Calculations on trigonal C4HfSiV2 (No. 156) with PET-OMAD-S (machine-learned potential) yield a volume of 12 Å³/atom.